| Crystal | System | Theory | Remark | Result |
|---|---|---|---|---|
| bimolecular gas-phase insertion step SiCl2 + RhCl(PF3)2 → Rh(SiCl3)(PF3)2 | - | collision theory for hard spheres 5 Å across | not checked against measurements; no saddle was found, and the real rate may be far lower; may be far slower at low pressure | upper bound on log10 k_HPL at 100 °C (k in cm³/molecule/s) -9.6; upper bound on log10 k_HPL at 200 °C (k in cm³/molecule/s) -9.5; upper bound on log10 k_HPL at 300 °C (k in cm³/molecule/s) -9.5; upper bound on log10 k_HPL at 400 °C (k in cm³/molecule/s) -9.5 |
| gas-phase oxidative addition NbHCp2 + HCl → NbH2Cp2Cl | - | collision theory for hard spheres 5 Å across | not checked against measurements; no saddle was found, and the real rate may be far lower; needs a change of spin, so may be far slower; may be far slower at low pressure | log₁₀ k∞ at 100 °C (upper limit, singlet PES, k∞ in cm³ molec⁻¹ s⁻¹) -9.4; log₁₀ k∞ at 200 °C (upper limit, singlet PES, k∞ in cm³ molec⁻¹ s⁻¹) -9.4; log₁₀ k∞ at 300 °C (upper limit, singlet PES, k∞ in cm³ molec⁻¹ s⁻¹) -9.3; log₁₀ k∞ at 400 °C (upper limit, singlet PES, k∞ in cm³ molec⁻¹ s⁻¹) -9.3 |
| bimolecular gas-phase insertion step SiHCl + TiF4 → Ti(SiHClF)F3 | - | collision theory for hard spheres 5 Å across | not checked against measurements; no saddle was found, and the real rate may be far lower; may be far slower at low pressure | upper bound on log10 k_HPL at 100 °C (k in cm³/molecule/s) -9.5; upper bound on log10 k_HPL at 200 °C (k in cm³/molecule/s) -9.4; upper bound on log10 k_HPL at 300 °C (k in cm³/molecule/s) -9.4; upper bound on log10 k_HPL at 400 °C (k in cm³/molecule/s) -9.3 |
| reaction of YCl3 with N2H4 to form Y(NH2NH)Cl2 and HCl in the gas phase | - | collision-limit rate theory on ωB97M-V//ωB97X-D3(BJ) | this method missed its lab check on rates; no saddle was found, and the real rate may be far lower; the pair may be trapped as a complex | upper bound on log10 k_HPL at 100 °C (k in cm³/molecule/s) -16.3; upper bound on log10 k_HPL at 200 °C (k in cm³/molecule/s) -14.9; upper bound on log10 k_HPL at 300 °C (k in cm³/molecule/s) -14.0; upper bound on log10 k_HPL at 400 °C (k in cm³/molecule/s) -13.3 |
| vapor-phase ligand metathesis of NbHCl4 with BH3 giving NbH2Cl3 and BH2Cl | - | collision-limit rate theory on ωB97M-V//ωB97X-D3(BJ) | not checked against measurements; no saddle was found, and the real rate may be far lower | upper bound on log10 k_HPL at 100 °C (k in cm³/molecule/s) -11.2; upper bound on log10 k_HPL at 200 °C (k in cm³/molecule/s) -10.5; upper bound on log10 k_HPL at 300 °C (k in cm³/molecule/s) -10.1; upper bound on log10 k_HPL at 400 °C (k in cm³/molecule/s) -9.8 |
| the gas-phase ligand exchange Hf(CH3O)4 + Zn(C2H5)2 → Hf(C2H5)(CH3O)3 + Zn(C2H5)(CH3O) | - | collision-limit rate theory on PBE0-D3(BJ)//ωB97X-D3(BJ) | not checked against measurements; no saddle was found, and the real rate may be far lower | upper bound on log10 k_HPL at 100 °C (k in cm³/molecule/s) -22.9; upper bound on log10 k_HPL at 200 °C (k in cm³/molecule/s) -19.7; upper bound on log10 k_HPL at 300 °C (k in cm³/molecule/s) -17.6; upper bound on log10 k_HPL at 400 °C (k in cm³/molecule/s) -16.1 |
| reaction of AlCl3 with CH3CH2OH to form Al(CH3CH2O)Cl2 and HCl in the gas phase | - | collision-limit rate theory on ωB97M-V//ωB97X-D3(BJ) | this method missed its lab check on rates; no saddle was found, and the real rate may be far lower; the pair may be trapped as a complex | upper bound on log10 k_HPL at 100 °C (k in cm³/molecule/s) -11.6; upper bound on log10 k_HPL at 200 °C (k in cm³/molecule/s) -11.2; upper bound on log10 k_HPL at 300 °C (k in cm³/molecule/s) -11.0; upper bound on log10 k_HPL at 400 °C (k in cm³/molecule/s) -10.8 |
| the gas-phase protolysis Ni(CH3O)Cl + CH3OH → Ni(CH3O)2 + HCl | - | collision-limit rate theory on PBE0-D3(BJ)//ωB97X-D3(BJ) | the same calculation in ωB97M-V missed its lab check on rates; no saddle was found, and the real rate may be far lower | upper bound on log10 k_HPL at 100 °C (k in cm³/molecule/s) -20.9; upper bound on log10 k_HPL at 200 °C (k in cm³/molecule/s) -18.7; upper bound on log10 k_HPL at 300 °C (k in cm³/molecule/s) -17.3; upper bound on log10 k_HPL at 400 °C (k in cm³/molecule/s) -16.4 |
| the gas-phase protolysis ScBr3 + (CH3)3CNH2 → Sc((CH3)3CNH)Br2 + HBr | - | collision-limit rate theory on PW6B95-D3(BJ)//ωB97X-D3(BJ) | the same calculation in ωB97M-V missed its lab check on rates; no saddle was found, and the real rate may be far lower; the pair may be trapped as a complex | upper bound on log10 k_HPL at 100 °C (k in cm³/molecule/s) -22.3; upper bound on log10 k_HPL at 200 °C (k in cm³/molecule/s) -19.9; upper bound on log10 k_HPL at 300 °C (k in cm³/molecule/s) -18.2; upper bound on log10 k_HPL at 400 °C (k in cm³/molecule/s) -17.1 |
| the gas-phase protolysis HfH3I + H2 → HfH4 + HI | - | collision-limit rate theory on CCSD(T)//ωB97X-D3(BJ) | the same calculation in ωB97M-V missed its lab check on rates; no saddle was found, and the real rate may be far lower | upper bound on log10 k_HPL at 100 °C (k in cm³/molecule/s) -36.7; upper bound on log10 k_HPL at 200 °C (k in cm³/molecule/s) -30.9; upper bound on log10 k_HPL at 300 °C (k in cm³/molecule/s) -27.1; upper bound on log10 k_HPL at 400 °C (k in cm³/molecule/s) -24.4 |
| protonolysis channel of the gas-phase ScBr3 + CH3CH(CH3)OH reaction leading to Sc(CH3CH(CH3)O)Br2 + HBr | - | collision-limit rate theory on PBE0-D3(BJ)//ωB97X-D3(BJ) | the same calculation in ωB97M-V missed its lab check on rates; no saddle was found, and the real rate may be far lower; the pair may be trapped as a complex | upper bound on log10 k_HPL at 100 °C (k in cm³/molecule/s) -11.3; upper bound on log10 k_HPL at 200 °C (k in cm³/molecule/s) -11.1; upper bound on log10 k_HPL at 300 °C (k in cm³/molecule/s) -10.9; upper bound on log10 k_HPL at 400 °C (k in cm³/molecule/s) -10.8 |
| reaction of In(NH2)Cl2 with NH3 to form In(NH2)2Cl and HCl in the gas phase | - | collision-limit rate theory on PW6B95-D3(BJ)//ωB97X-D3(BJ) | the same calculation in ωB97M-V missed its lab check on rates; no saddle was found, and the real rate may be far lower | upper bound on log10 k_HPL at 100 °C (k in cm³/molecule/s) -23.7; upper bound on log10 k_HPL at 200 °C (k in cm³/molecule/s) -20.6; upper bound on log10 k_HPL at 300 °C (k in cm³/molecule/s) -18.5; upper bound on log10 k_HPL at 400 °C (k in cm³/molecule/s) -17.0 |
| protonolysis channel of the gas-phase IrCl(CO)3 + (CH3)3CNH2 reaction leading to Ir((CH3)3CNH)(CO)3 + HCl | - | collision-limit rate theory on ωB97M-V//ωB97X-D3(BJ) | this method missed its lab check on rates; no saddle was found, and the real rate may be far lower | upper bound on log10 k_HPL at 100 °C (k in cm³/molecule/s) -25.1; upper bound on log10 k_HPL at 200 °C (k in cm³/molecule/s) -22.1; upper bound on log10 k_HPL at 300 °C (k in cm³/molecule/s) -20.2; upper bound on log10 k_HPL at 400 °C (k in cm³/molecule/s) -18.8 |
| gas-phase ligand exchange Ti(N(CH3)2)2Cl2 + BH3 → TiH(N(CH3)2)2Cl + BH2Cl | - | collision-limit rate theory on r2SCAN-D4//ωB97X-D3(BJ) | not checked against measurements; no saddle was found, and the real rate may be far lower | upper bound on log10 k_HPL at 100 °C (k in cm³/molecule/s) -22.4; upper bound on log10 k_HPL at 200 °C (k in cm³/molecule/s) -19.4; upper bound on log10 k_HPL at 300 °C (k in cm³/molecule/s) -17.4; upper bound on log10 k_HPL at 400 °C (k in cm³/molecule/s) -16.1 |
| gas-phase metathesis InCl3 + Al(N(CH3)2)3 → In(N(CH3)2)Cl2 + Al(N(CH3)2)2Cl | - | collision-limit rate theory on r2SCAN-D4//ωB97X-D3(BJ) | not checked against measurements; no saddle was found, and the real rate may be far lower; the pair may be trapped as a complex | upper bound on log10 k_HPL at 100 °C (k in cm³/molecule/s) -9.7; upper bound on log10 k_HPL at 200 °C (k in cm³/molecule/s) -9.7; upper bound on log10 k_HPL at 300 °C (k in cm³/molecule/s) -9.6; upper bound on log10 k_HPL at 400 °C (k in cm³/molecule/s) -9.6 |
| vapor-phase ligand metathesis of Zr(CH3)Cl3 with Al(CH3)3 giving Zr(CH3)2Cl2 and Al(CH3)2Cl | - | collision-limit rate theory on PBE0-D3(BJ)//ωB97X-D3(BJ) | not checked against measurements; no saddle was found, and the real rate may be far lower | upper bound on log10 k_HPL at 100 °C (k in cm³/molecule/s) -12.2; upper bound on log10 k_HPL at 200 °C (k in cm³/molecule/s) -11.4; upper bound on log10 k_HPL at 300 °C (k in cm³/molecule/s) -10.9; upper bound on log10 k_HPL at 400 °C (k in cm³/molecule/s) -10.5 |
| reaction of Ti(CH3O)3Br with CH3OH to form Ti(CH3O)4 and HBr in the gas phase | - | collision-limit rate theory on PW6B95-D3(BJ)//ωB97X-D3(BJ) | the same calculation in ωB97M-V missed its lab check on rates; no saddle was found, and the real rate may be far lower; a second search found a slower path, over a saddle | upper bound on log10 k_HPL at 100 °C (k in cm³/molecule/s) -15.3; upper bound on log10 k_HPL at 200 °C (k in cm³/molecule/s) -14.2; upper bound on log10 k_HPL at 300 °C (k in cm³/molecule/s) -13.5; upper bound on log10 k_HPL at 400 °C (k in cm³/molecule/s) -13.0 |
| the gas-phase insertion PtCl2(CO)2 + GeH2 → Pt(GeH2Cl)Cl(CO)2 | - | collision theory for hard spheres 5 Å across | not checked against measurements; no saddle was found, and the real rate may be far lower; may be far slower at low pressure | upper bound on log10 k_HPL at 100 °C (k in cm³/molecule/s) -9.5; upper bound on log10 k_HPL at 200 °C (k in cm³/molecule/s) -9.5; upper bound on log10 k_HPL at 300 °C (k in cm³/molecule/s) -9.5; upper bound on log10 k_HPL at 400 °C (k in cm³/molecule/s) -9.4 |
| gas-phase ligand exchange Sc(Me-amd)Cp2 + AlH3 → ScHCp2 + AlH2(Me-amd) | Me-amd: N,N'-dimethylacetamidinate | collision-limit rate theory on PW6B95-D3(BJ)//ωB97X-D3(BJ) | not checked against measurements; no saddle was found, and the real rate may be far lower; one step's saddle wasn't found in DFT; the pair may be trapped as a complex | upper bound on log10 k_HPL at 100 °C (k in cm³/molecule/s) -9.4; upper bound on log10 k_HPL at 200 °C (k in cm³/molecule/s) -9.4; upper bound on log10 k_HPL at 300 °C (k in cm³/molecule/s) -9.3; upper bound on log10 k_HPL at 400 °C (k in cm³/molecule/s) -9.3 |
| the gas-phase protolysis Ti(NH2)2F2 + NH3 → Ti(NH2)3F + HF | - | collision-limit rate theory on PW6B95-D3(BJ)//ωB97X-D3(BJ) | the same calculation in ωB97M-V missed its lab check on rates; no saddle was found, and the real rate may be far lower | upper bound on log10 k_HPL at 100 °C (k in cm³/molecule/s) -24.6; upper bound on log10 k_HPL at 200 °C (k in cm³/molecule/s) -21.3; upper bound on log10 k_HPL at 300 °C (k in cm³/molecule/s) -19.2; upper bound on log10 k_HPL at 400 °C (k in cm³/molecule/s) -17.7 |
| vapor-phase ligand metathesis of Hf(CH3O)4 with AlCl3 giving Hf(CH3O)3Cl and Al(CH3O)Cl2 | - | collision theory for hard spheres 5 Å across | not checked against measurements; no saddle was found, and the real rate may be far lower; the pair may be trapped as a complex | upper bound on log10 k_HPL at 100 °C (k in cm³/molecule/s) -9.6; upper bound on log10 k_HPL at 200 °C (k in cm³/molecule/s) -9.6; upper bound on log10 k_HPL at 300 °C (k in cm³/molecule/s) -9.5; upper bound on log10 k_HPL at 400 °C (k in cm³/molecule/s) -9.5 |
| reaction of HfH3(CH3O) with H2 to form HfH4 and CH3OH in the gas phase | - | collision-limit rate theory on r2SCAN-D4//ωB97X-D3(BJ) | the same calculation in ωB97M-V missed its lab check on rates; no saddle was found, and the real rate may be far lower | upper bound on log10 k_HPL at 100 °C (k in cm³/molecule/s) -39.8; upper bound on log10 k_HPL at 200 °C (k in cm³/molecule/s) -33.1; upper bound on log10 k_HPL at 300 °C (k in cm³/molecule/s) -28.7; upper bound on log10 k_HPL at 400 °C (k in cm³/molecule/s) -25.7 |
| reaction of Hf(NH2)3F with NH3 to form Hf(NH2)4 and HF in the gas phase | - | collision-limit rate theory on r2SCAN-D4//ωB97X-D3(BJ) | the same calculation in ωB97M-V missed its lab check on rates; no saddle was found, and the real rate may be far lower | upper bound on log10 k_HPL at 100 °C (k in cm³/molecule/s) -27.3; upper bound on log10 k_HPL at 200 °C (k in cm³/molecule/s) -23.4; upper bound on log10 k_HPL at 300 °C (k in cm³/molecule/s) -20.8; upper bound on log10 k_HPL at 400 °C (k in cm³/molecule/s) -19.0 |
| reaction of Nb(OH)3F2 with H2O to form Nb(OH)4F and HF in the gas phase | - | collision-limit rate theory on CCSD(T)//ωB97X-D3(BJ) | the same calculation in ωB97M-V missed its lab check on rates; no saddle was found, and the real rate may be far lower | upper bound on log10 k_HPL at 100 °C (k in cm³/molecule/s) -14.7; upper bound on log10 k_HPL at 200 °C (k in cm³/molecule/s) -13.6; upper bound on log10 k_HPL at 300 °C (k in cm³/molecule/s) -12.9; upper bound on log10 k_HPL at 400 °C (k in cm³/molecule/s) -12.4 |
| gas-phase oxidative addition TaHCp2 + PH3 → TaH2(PH2)Cp2 | - | collision theory for hard spheres 5 Å across | not checked against measurements; no saddle was found, and the real rate may be far lower; needs a change of spin, so may be far slower; may be far slower at low pressure | log₁₀ k∞ at 100 °C (upper limit, singlet PES, k∞ in cm³ molec⁻¹ s⁻¹) -9.4; log₁₀ k∞ at 200 °C (upper limit, singlet PES, k∞ in cm³ molec⁻¹ s⁻¹) -9.3; log₁₀ k∞ at 300 °C (upper limit, singlet PES, k∞ in cm³ molec⁻¹ s⁻¹) -9.3; log₁₀ k∞ at 400 °C (upper limit, singlet PES, k∞ in cm³ molec⁻¹ s⁻¹) -9.3 |
| vapor-phase ligand metathesis of ScH2Cl with BH3 giving ScH3 and BH2Cl | - | collision-limit rate theory on PW6B95-D3(BJ)//ωB97X-D3(BJ) | not checked against measurements; no saddle was found, and the real rate may be far lower; the pair may be trapped as a complex | upper bound on log10 k_HPL at 100 °C (k in cm³/molecule/s) -27.8; upper bound on log10 k_HPL at 200 °C (k in cm³/molecule/s) -23.9; upper bound on log10 k_HPL at 300 °C (k in cm³/molecule/s) -21.3; upper bound on log10 k_HPL at 400 °C (k in cm³/molecule/s) -19.5 |
| vapor-phase ligand metathesis of Hf(CH3O)2(CH3)2 with Al(CH3)3 giving Hf(CH3O)(CH3)3 and Al(CH3O)(CH3)2 | - | collision-limit rate theory on ωB97M-V//ωB97X-D3(BJ) | not checked against measurements; no saddle was found, and the real rate may be far lower; the pair may be trapped as a complex | upper bound on log10 k_HPL at 100 °C (k in cm³/molecule/s) -15.9; upper bound on log10 k_HPL at 200 °C (k in cm³/molecule/s) -14.4; upper bound on log10 k_HPL at 300 °C (k in cm³/molecule/s) -13.4; upper bound on log10 k_HPL at 400 °C (k in cm³/molecule/s) -12.7 |
| gas-phase oxidative addition Rh(C2H4)Cp + GeH4 → RhH(C2H4)(GeH3)Cp | - | collision theory for hard spheres 5 Å across | not checked against measurements; no saddle was found, and the real rate may be far lower; may be far slower at low pressure | upper bound on log10 k_HPL at 100 °C (k in cm³/molecule/s) -9.5; upper bound on log10 k_HPL at 200 °C (k in cm³/molecule/s) -9.5; upper bound on log10 k_HPL at 300 °C (k in cm³/molecule/s) -9.4; upper bound on log10 k_HPL at 400 °C (k in cm³/molecule/s) -9.4 |
| reaction of Sc(OH)2Br with H2O to form Sc(OH)3 and HBr in the gas phase | - | collision-limit rate theory on ωB97M-V//ωB97X-D3(BJ) | this method missed its lab check on rates; no saddle was found, and the real rate may be far lower; a structure keeps a stray imaginary mode | upper bound on log10 k_HPL at 100 °C (k in cm³/molecule/s) -16.7; upper bound on log10 k_HPL at 200 °C (k in cm³/molecule/s) -15.1; upper bound on log10 k_HPL at 300 °C (k in cm³/molecule/s) -14.1; upper bound on log10 k_HPL at 400 °C (k in cm³/molecule/s) -13.4 |
| gas-phase ligand exchange NiCl2 + Al(N(CH3)2)3 → Ni(N(CH3)2)Cl + Al(N(CH3)2)2Cl | - | collision theory for hard spheres 5 Å across | not checked against measurements; no saddle was found, and the real rate may be far lower; the pair may be trapped as a complex | upper bound on log10 k_HPL at 100 °C (k in cm³/molecule/s) -9.6; upper bound on log10 k_HPL at 200 °C (k in cm³/molecule/s) -9.5; upper bound on log10 k_HPL at 300 °C (k in cm³/molecule/s) -9.5; upper bound on log10 k_HPL at 400 °C (k in cm³/molecule/s) -9.5 |
| gas-phase protolysis Cu(iPr-amd) + H2O2 → Cu(OOH) + HiPr-amd | HiPr-amd: N,N'-diisopropylacetamidine, iPr-amd: N,N'-diisopropylacetamidinate | collision-limit rate theory on PW6B95-D3(BJ)//ωB97X-D3(BJ) | the same calculation in ωB97M-V missed its lab check on rates; no saddle was found, and the real rate may be far lower; the pair may be trapped as a complex | upper bound on log10 k_HPL at 100 °C (k in cm³/molecule/s) -14.4; upper bound on log10 k_HPL at 200 °C (k in cm³/molecule/s) -13.0; upper bound on log10 k_HPL at 300 °C (k in cm³/molecule/s) -12.0; upper bound on log10 k_HPL at 400 °C (k in cm³/molecule/s) -11.3 |
| vapor-phase ligand metathesis of TaH2Cl3 with BH3 giving TaH3Cl2 and BH2Cl | - | collision-limit rate theory on CCSD(T)//ωB97X-D3(BJ) | not checked against measurements; no saddle was found, and the real rate may be far lower; the pair may be trapped as a complex | upper bound on log10 k_HPL at 100 °C (k in cm³/molecule/s) -15.2; upper bound on log10 k_HPL at 200 °C (k in cm³/molecule/s) -13.6; upper bound on log10 k_HPL at 300 °C (k in cm³/molecule/s) -12.6; upper bound on log10 k_HPL at 400 °C (k in cm³/molecule/s) -11.9 |